Computed values

Ti6TeS [Amm2], ordered, space group Amm2, 67% unlike pairs
functional: HSE06
remark: doubtful: it includes the strain energy of another functional's geometry
energy relative to the Amm2 ordering with 0% unlike pairs: 8.895 meV/atom

Ta2NbIr3Ga3 [Ama2]
functional: OFR2
remark: doubtful: it includes the strain energy of another functional's geometry
energy relative to the Amm2 ordering with 0% unlike pairs: -0.078 meV/atom